DFT results

With rev-vdW-DF2, we obtain for the RuCl(CO)₃* + AlH₃Cl* → RuHCl(CO)₃* + AlH₂Cl* step on the (110) surface of RuAl with mixed Al/Ru termination (remark: this method puts whole depositions too far uphill) a ΔE_rxn (species adsorbed separately) of -0.54 eV.
With r2SCAN+rVV10, we obtain for the reaction CH3* → CH2* + H* (decomposition of an adsorbed fragment; the group's H moves to a surface C atom that is bonded to its site) at two bonded surface atoms (C-CH3 and bare C) on otherwise H-terminated diamond(110) (periodic cell with a 1.07 nm² cross section) (remark: this method missed its lab check on barriers) an activation energy Ea of 1.70 eV and a reverse barrier height of 1.71 eV.
Calculations on a single N atom on free-standing nanoporous graphene (one hexagon of six C atoms removed, 6 pore-edge atoms substituted by O) with r2SCAN+rVV10 (remark: bonds of the sheet break open; only between two bound sites, not for getting free; leaving the opening costs more) yield a zero-point-energy correction to the through-sheet barrier measured from the adsorption minimum of -0.02 eV.
With r2SCAN with HSE06 band edges + a hydrogenic model with r2SCAN's band mass, we obtain for Li_In in w-InN (remark: an unsure finite-size correction; this method missed its lab check) a (1+/2+) level relative to the valence band maximum of 0.66 eV, a (1+/2+) level's depth below the conduction band minimum of 0.02 eV, a (0/1+) level relative to the valence band maximum of 0.67 eV and a (0/1+) level's depth below the conduction band minimum of 0.01 eV.
Calculations on an isolated F adatom on a freestanding 2H-phase WSe₂ monolayer biaxially stretched by 4% with r2SCAN+rVV10 (remark: such values missed their lab check) yield a (1-/0) level relative to the valence band maximum of 0.59 eV, a (1-/0) level's depth below the conduction band minimum of 0.52 eV and a (0/-1) transition level referenced to vacuum of -4.81 eV.
Calculations on initially bare Ag(111), after adsorbing 6.9 N per nm² (0.86 nm² cell) with RPBE//r2SCAN+rVV10 (remark: a rebuilt layer, which a real surface needn't reach; r2SCAN+rVV10 missed its lab check on level shifts) yield an E_vac − EF of 5.69 eV and a work-function difference, modified minus unmodified surface of 1.43 eV.
Calculations on the Hᵢ–F_O complex in hafnon (HfSiO₄) (charge +1, spin 1/2, about C1 symmetry, nucleus: Hf with 8 O at 2.11 to 2.27 Å, 4.11 Å from the atom with the most spin) with r2SCAN on HSE06 geometries (remark: this charge is never the stable one; the isotropic part lacks core polarization) yield an A_iso(¹⁷⁷Hf) of 8.07 MHz and an axial part (A∥ − A_iso)/2 of the ¹⁷⁷Hf hyperfine tensor of 0.83 MHz.
Calculations on the 4H polytype of SiC (P6₃mc) in which vanadium occupies 1.56% of the silicon sites (7.6×10²⁰ dopants per cm³) (ordered neutral k-site dopants, 4 C neighbors, undoped-host lattice (r2SCAN), site sym. m, w/o SOC) with HSE06 on r2SCAN geometries (remark: not checked against measurements; another form is close in energy, and other methods may prefer it) yield a band centre of the minority-spin V d states in the conduction band above the VBM of 3.76 eV, an onset of the minority-spin V d-derived conduction-band states above the VBM of 3.21 eV, an upper band edge of the V d level (minority spin) in the CB above the VB edge of 4.45 eV, an occupancy of the minority-spin V d level in the conduction band of 0.0 % and a share on V of the minority-spin V d level in the conduction band of 51 %.